DFT results

With r²SCAN+rVV10, we obtain for the band of the bend of OH bonded to Si (mixed with the Si-O stretch of OH bonded to Si; the higher in wavenumber of 2 such; one mode per cell) at the reacting site after the step In-O-H* + HfCl4 → In-O-HfCl3* + HCl (earlier: InMe3 binds at O-H and loses Me as CH4, then H2O replaces the grafted group's Me with OH, releasing CH4 (twice)) on α-cristobalite SiO2(101) with 4.9 single silanols per nm² (1.6 nm² cell) (remark: the product may have lower forms) a weight of the assigned motion in the band of 68 %.